Calculated properties

zinc gallium aluminum oxide (Zn4GaAlO7) (P6_3/mmc), lattice fixed to that of Zn4InAlO7 | DFT (LDA) | mean electron mass 0.23 m_e
cesium cadmium bismuth chloride (Cs4CdBi2Cl12) (R-3m) | DFT-HSE06 | mean electron mass 0.60 m_e
ordered Ba0.25Ca0.75O3 (C2) | mBJ | mean electron mass 2.13 m_e
2H-tungsten disulphide, applied [11-20]–[1-100] shear of +3.6% | GFN1-xTB (tight binding) (remark: doubtful) | mean electron mass 0.99 m_e
Bi7SbSe12 (Pm), lattice fixed to that of Bi7SbS12 | rev-vdW-DF2 | mean electron mass 0.25 m_e
Pb4SnS4Te (I4mm), uniaxially strained by +1% along [100], zero transverse strain | DFT-PBEsol | mean electron mass 0.18 m_e
In2B3N5 (I-4m2) | DFT-PBEsol | mean electron mass 0.18 m_e
orthorhombic AgCNS (Pnnm), -2% uniaxial strain along [001] | DFT-r2SCAN | mean electron mass 0.86 m_e
Sn3GeS4Se4 (P2/m) | r²SCAN+D3(BJ) (remark: doubtful) | mean electron mass 0.49 m_e
potassium magnesium lead iodide (K2MgPbI6) (Fm-3m) | DFT-r2SCAN | mean electron mass 0.28 m_e
InGa5B2N8 (R3m) | DFT-PBEsol | mean electron mass 0.26 m_e
Ba4Sb2S (I4/mmm) | DFT (LDA) | mean electron mass 0.35 m_e